DFT results

| compound | space group | system | functional | remark | result |
|---|---|---|---|---|---|
| Zr vacancy (V_Zr) in an unsupported 1T-ZrSe<sub>2</sub> monolayer | - | - | HSE06 | depends on the cell's size; not checked against measurements | E<sub>f</sub> (q = 0) vs. hcp Zr 6.48 eV; formation energy of the neutral defect under Zr-rich conditions 6.48 eV; formation energy of the neutral defect under Se-rich conditions 1.77 eV |
| V_O near the SiO<sub>2</sub>/4H-SiC interface, polar (0001) and (000-1) faces | - | 0.4 Å into the amorphous SiO2 from interface 2, the C face, (000-1), of 4H-SiC against SiO2, total charge +1, reaction: among the atoms of Si-H-C, a step that breaks C-H and forms C-Si and O-H | r²SCAN | one path at one site in one model; a more direct path may be much lower; more than one step, with one saddle converged; not checked against measurements | barrier for the forward reaction 1.67 eV |
| gas-phase reaction Ni(nacnac)2 → Ni(nacnac) + nacnac | - | nacnac: N,N'-dimethyl-2,4-pentanediiminato | a collision-limit estimate on ωB97M(2)//PBE0-D3(BJ) | not checked against measurements | log10 of an upper bound on the high-pressure rate constant in s⁻¹ at 200 °C -16.0; log10 of an upper bound on the high-pressure rate constant in s⁻¹ at 300 °C -9.6; log10 of an upper bound on the high-pressure rate constant in s⁻¹ at 400 °C -5.1 |
| bare bixbyite-type In<sub>2</sub>O<sub>3</sub>(111) | - | reaction In* + 3 HCl(g) + 2 PEt3(g) → In vacancy holding 3 H + InCl3(PEt3)2(g) at a top In atom (originally bonded to 5 O), A = 1.78 nm² per surface cell | RPBE//r²SCAN+rVV10 | not checked against measurements | ΔE<sub>overall</sub> per atom removed -2.95 eV |
| α-phase Al<sub>2</sub>O<sub>3</sub>(0001) surface after hydroxylation, with an areal density of bridging OH of 15.3 nm⁻² | - | reaction O-SiMe3* + TiCl4 → O-TiCl3* + SiMe3Cl (inhibitor's displacement; following O-H* + SiMe3(NMe2) → O-SiMe3* + HNMe2; the grafted Si is bonded to one O of the surface), lateral cell area of 1.37 nm² | rev-vdW-DF2//r²SCAN+rVV10 | not checked against measurements; other bonds change too | reaction energy from separated reactants to separated products 0.37 eV; pre-desorption reaction energy, from separated reactants to adsorbed products -0.24 eV; E<sub>des</sub> of the gaseous product 0.61 eV |
| MeSO3H adsorbed on amorphous Si3N4 with 4.3 NH2 and 4.3 NH per nm² | - | coverage 0.86 per nm², reacted: split into CH3SO3 (on Si) and H (on N), 1 O-H bond opened | ωB97M-V//r²SCAN+rVV10 | not checked against measurements; one small patch, and a learned potential made the glass; the surface is metastable, as it has a lower form; other products may be lower | energy of reactive adsorption from the gas phase, negative for exothermic adsorption -1.92 eV |
| elementary step CH<sub>2</sub>N* → HCN* + H* at the Hf/N-terminated (100) surface of HfN | - | - | rev-vdW-DF2 | not checked against measurements; the program warned about an electronic state | energy of reaction with all species adsorbed separately -0.11 eV |
| hydroxylated (101) face of α-cristobalite (SiO<sub>2</sub>) bearing 4.9 Q³ silanols per nm² | - | etch step (*O)Si(OH)3 + H3PO4(g) → *OH + Si(OH)3(OPO(OH)2)(g) (H3PO4 breaking the last Si-O back bond; once the site has reacted with 2 H2O), 1.63 nm² slab model | HSE06-D3(BJ)//r²SCAN+rVV10 with a ωB97M-V cluster correction | r2SCAN+rVV10 missed its lab check on barriers; a better way to the gas may need less | overall reaction barrier, taken as the greatest climb from any state to a later one on the energy profile including desorption 1.93 eV |
| dissociative electron attachment to gas-phase CuF<sub>2</sub> yielding CuF⁻ + F | - | - | CCSD(T)//ωB97X-D3(BJ) | not checked against measurements | thermochemical threshold E<sub>th</sub>(0 K) 2.56 eV |
| gaseous Ru(cyclo[C(CH(CH3)2)CHCHC(CH2)CHCH])(tmm) | - | tmm: trimethylenemethane | ωB97X-D3(BJ) | - | permanent electric dipole moment (μ) 2.05 D |
| polar orthorhombic HfO<sub>2</sub> (space group 29) with cation-site Sc at 12.5% and compensating O vacancies on 3.12% of the O sublattice | - | (111) layer strained biaxially by -2%, random alloy modelled by a single Hf<sub>28</sub>Sc<sub>4</sub>O<sub>62</sub> SQS, no domain walls, long axis as 1 and polarization direction as 3, fluorite taken as the nonpolar reference | LDA | not checked against measurements | elastic constant C<sub>11</sub> 412 GPa; elastic constant C<sub>22</sub> 423 GPa; elastic constant C<sub>33</sub> 407 GPa; elastic constant C<sub>23</sub> 153 GPa; elastic constant C<sub>13</sub> 140 GPa; elastic constant C<sub>12</sub> 185 GPa |
| O-enriched TiN(001)/monoclinic HfO<sub>2</sub>(010)/TiN(001) heterostructure (O excess of 3.7 nm⁻²) | - | O atom (bonded to 2 Ti at 1.80 to 2.65 Å and 1 Hf at 1.96 Å; bonded to the added Ti; 1.8 Å into the monoclinic HfO2(010) from the electrode's outer plane) at Ti on Hf's site (3.2 Å into the monoclinic HfO2(010) from the electrode's outer plane) in a stack | r²SCAN ΔSCF | atoms' shifts narrowly missed their lab check; one small model of the interface; the oxide's binding energies are probably too high | Fermi-level-referenced O 1s binding energy (calibrated with one measured line) 529.82 eV |
| reaction CO* → C* + O* on IrSi(011) | - | - | non-spin-polarized r²SCAN+rVV10//rev-vdW-DF2 in VASP | the same calculation in rev-vdW-DF2 missed its lab check; these minima needn't be the lowest | ΔE‡_fwd relative to the local minimum adjoining the TS on the reactant side 2.046 eV; barrier of the reverse reaction from the nearest minimum on the product side of the transition state 0.308 eV |
| T-phase (P4mm) PbTiO<sub>3</sub> (001) layer between two grounded Al (001) contacts | - | 17 cation planes thick, ending in TiO2, fcc Al strained to fit the film, abrupt single-domain model | spin-polarized r²SCAN+rVV10 on geometries relaxed without spin | the same calculation in HSE06 missed its lab check; sensitive to the k-mesh; carriers spilled into the film in r2SCAN+rVV10, so barriers and fields reflect a pinned band edge, not the interface | n-type SBH (polarization away from the interface) -0.09 eV; Φ<sub>n</sub> (P pointing toward the interface) -0.20 eV; Schottky barrier for holes Φ<sub>Bp</sub> (P away from the contact) 2.07 eV; φ<sub>Bp</sub> at the interface where P points from the film into the electrode 2.18 eV |
| near-interface Ge dangling bond with three Ge–Si back bonds in the SiO<sub>2</sub>/unstrained Si<sub>0.75</sub>Ge<sub>0.25</sub>(001) system | - | 0.5 Å into the Si0.75Ge0.25 from interface 2, total charge +1, reaction: Ge-H + H in a bond of the channel → bare Ge + H2 | r²SCAN | one path at one site in one model; the reactants have a lower arrangement; the same calculation in HSE06 missed its lab check | initial state energy (E<sub>IS</sub>) with respect to the isolated neutral DB, gaseous H<sub>2</sub> and a hole at the Si<sub>0.75</sub>Ge<sub>0.25</sub> valence band edge 0.33 eV |
| polar orthorhombic (Pca21) ZrO<sub>2</sub> with Ti on 6.25% of the cation sites | - | (001) film, ε<sub>xx</sub> = ε<sub>yy</sub> = +2%, single SQS cell (Zr<sub>30</sub>Ti<sub>2</sub>O<sub>64</sub>) | r²SCAN+rVV10 | - | crystal density 5.777 g/cc; effective phonon frequency of the polar modes 279 cm-1 |
| body-centered cubic Mg | - | - | r²SCAN + Boltzmann transport with electron-phonon scattering | this method missed its lab check on Hall coefficients for a constant mean free path; the lattice has imaginary phonons at 295 K in one or more functionals; the phonons aren't converged | low-field Hall coefficient R<sub>0</sub> at T = 295 K -0.160 ×10⁻¹⁰ m³/C; phonon-limited Hall mobility μ<sub>H</sub> at 295 K 2.6 cm²/Vs |
| bare RuAl(110) | - | Mg atom (in C5H5Mg; bonded to 5 C, and to 2 Ru and Al of the surface) of reacted MgCp2 (split into C5H5Mg (on Al and Ru) and C5H5 (on Ru)), coverage 1.00 per nm² | RPBE ΔSCF on r²SCAN+rVV10 geometries | not checked against measurements; other products may be lower | core-level Mg 2p3/2 binding-energy shift (relative to Mg bonded to 10 C in gaseous MgCp2, after adding the adsorbate-free surface's work function) -2.38 eV |
| monoclinic HfO<sub>2</sub> | P2<sub>1</sub>/c | N<sub>O</sub>–F<sub>i</sub> complex, charge -1, spin 1/2, on the O site with 3 Hf at a mean 2.08 Å, about C1 symmetry, nucleus: Hf with 7 O at 2.05 to 2.31 Å and 1 F at 2.20 Å, 4.19 Å from the atom with the most spin | HSE06 | this charge is never the stable one | atomic spin population (Voronoi partitioning) 0.004 electrons; d-projected spin magnetization within the atom's PAW sphere 0.004 electrons |
| amorphous InGaZnO_x (In/Ga/Zn molar ratio 1/1/2) | - | O atom (bonded to 3 In and 1 Zn; 3.07 Å from the defect) at an O vacancy holding one H (charge +1; as H on metal; the missing O was bonded to 1 In and 2 Zn; nearest metals Zn at 1.8 Å, Zn at 1.9 Å, In at 2.8 Å, Zn at 2.8 Å and Zn at 3.3 Å) | r²SCAN | such values missed their lab check; a learned potential made the glass; the sign means little, as η is near 1 | C_Q(¹⁷O) -2.19 MHz; quadrupolar asymmetry parameter η<sub>Q</sub> 0.93 |
| reaction Ir(hfac)(CO)2* → Ir(hfac)(CO)* + CO* on Ir(211) | - | hfac: hexafluoroacetylacetonate | harmonic transition-state theory on rev-vdW-DF2 | this method missed its lab check on barriers | log10 k<sub>f</sub>(200 °C) in s⁻¹ 12.7; log10 k<sub>f</sub>(300 °C) in s⁻¹ 12.8; log10 k<sub>f</sub>(400 °C) in s⁻¹ 12.8; common logarithm of the rate constant of the back reaction in s⁻¹ per site, at 300 °C and unit coverages 6.0; log10 of the probability of reaction per surface impingement from the gas at 300 °C 0.0 |
| amorphous InGaZnO_x (In/Ga/Zn molar ratio 1/3/2) | - | Ga atom (bonded to 4 O at 1.81 to 1.87 Å), defect-free quenched configuration #7 | LAK on r²SCAN geometries | such values missed their lab check; a learned potential made the glass; the sign means little, as η is near 1 | ⁷¹Ga quadrupole coupling C_Q (eQV_zz/h) -13.7 MHz |
| amorphous InGaZnO_x (In/Ga/Zn molar ratio 4/1/1) | - | O atom (neighbours In at 2.15 Å (which has 5 O), In at 2.18 Å (5 O), Zn at 2.20 Å (5 O), In at 2.34 Å (6 O); 6.32 Å from the defect) at an O vacancy holding one H (charge 0; as H on metal; the missing O was bonded to 3 In and 1 Zn; nearest metals Zn at 1.6 Å, In at 2.1 Å, In at 2.2 Å, In at 3.6 Å and In at 3.6 Å) | LAK on r²SCAN geometries | not checked against measurements; a learned potential made the glass; this form is never the stable one in HSE06 | ¹⁷O isotropic hfcc -54.5 MHz; ¹⁷O HFC tensor principal value of least magnitude -38.7 MHz; principal ¹⁷O HFCC (middle in magnitude) -39.0 MHz; principal value of A(¹⁷O) with the largest magnitude -85.8 MHz |
| aqueous [Hf(SO4)2(H2O)4] | - | dodecahedral, singlet, ligand bound by 4 sulfuryl O; ligand, in any protonation state: sulfate | B3LYP-D4/C-PCM with no outer waters | - | maximum harmonic frequency ω<sub>max</sub> 3817 cm-1 |